Simulation summary

crystal  space group  case  functional  static dielectric constant
RbNaLiH3  Imm2  -  PBEsol  13.5
RaSrSTe  R3m  lattice parameters set to BaSrSTe values  r2SCAN  11.1